Formula  Method  Remark  Cahill-Pohl minimum thermal conductivity at 300 K [W/(m K)]  Cahill-Pohl minimum thermal conductivity at high temperature [W/(m K)]  Longitudinal speed of sound [km/s]  Transverse speed of sound [km/s]
amorphous In77Sn17Ga6 oxide  r2SCAN+rVV10  a learned potential made the glass  0.88  0.97  4.80  2.45
amorphous As48Se52  r2SCAN+rVV10  a learned potential made the glass; its conductivities tend to be high  0.27  0.27  2.24  1.16
Sb–Te–Se–S glass (38 at.% Sb, 24 at.% Te, 14 at.% Se and 24 at.% S)  r2SCAN+rVV10  a learned potential made the glass; its conductivities tend to be high  0.27  0.27  2.33  1.23
Ta0.74Bi0.14Ti0.12Ox glass  r2SCAN+rVV10  a learned potential made the glass  0.76  0.82  4.02  2.22
silicon zirconium oxide glass (Zr/(Si+Zr) = 0.19)  r2SCAN+rVV10  a learned potential made the glass  0.94  1.0  5.24  2.99
Si0.568N0.432:H glass (26 at.% H, mass density 2.024 g cm⁻³)  r2SCAN+rVV10  a learned potential made the glass  1.2  1.5  6.95  4.13
Ge–Si–Te glass (27 at.% Ge, 37 at.% Si and 36 at.% Te)  r2SCAN+rVV10  a learned potential made the glass; its conductivities tend to be high  0.43  0.44  3.42  1.94
Al0.67Li0.2Ti0.13Ox glass  r2SCAN+rVV10  a learned potential made the glass  1.4  1.8  7.48  4.16
Si7N3 glass (mass density 2.268 g cm⁻³)  r2SCAN+rVV10  a learned potential made the glass  1.1  1.4  7.72  4.68
amorphous Si42Ge27Te31  r2SCAN+rVV10  a learned potential made the glass; its conductivities tend to be high  0.48  0.50  3.73  2.16
La0.5Nb0.19Hf0.17Bi0.14Ox glass  r2SCAN+rVV10  a learned potential made the glass  0.71  0.77  4.18  2.17
As–Te–Se glass (15 at.% As, 34 at.% Te and 51 at.% Se)  r2SCAN+rVV10  a learned potential made the glass; its conductivities tend to be high  0.23  0.24  2.08  1.12